Ti3TlN [Pm-3m] by PET-OMat-S (machine-learned potential) -> volume 15.0 Å³ per atom
cubic F3 Mg1 Rb1 [#221], on the lattice of KMgF3 by PBEsol -> Poisson's ratio (Hill average) 0.254, longitudinal speed of sound in a polycrystal 6.147 km/s, transverse speed of sound in a polycrystal 3.528 km/s, elastic Debye temperature 499.9 K
FePt2Ni [P-6m2] by EAM (force field) -> volume 12.5 Å³ per atom
SnGe3SSe3 [Pm], at 2 GPa by LDA -> electron effective mass 0.19 electron masses